Simulation summary

Sc4IrGa12 (Im-3m, cubic) by DFT-r2SCAN => average net Bader charge per Sc atom 1.48 e, average net Bader charge per Ir atom -1.40 e, average net Bader charge per Ga atom -0.38 e
Sc2Nb3Si3 (Amm2, orthorhombic) by DFT-r2SCAN => E_form -0.74 eV atom⁻¹